{"formula": "Cd2Hg2S2SeTe", "sg": "Amm2", "xc": "r2SCAN+D3(BJ)", "remark": "doubtful: it includes the strain energy of another functional's geometry", "energy of mixing from Cd4S2SeTe and Hg4S2SeTe in the Amm2 structure [meV/atom]": 4.116}
{"formula": "Cd3HgS2SeTe", "sg": "Amm2", "xc": "r2SCAN+D3(BJ)", "remark": "doubtful: it includes the strain energy of another functional's geometry", "energy of mixing from Cd4S2SeTe and Hg4S2SeTe in the Amm2 structure [meV/atom]": 10.85}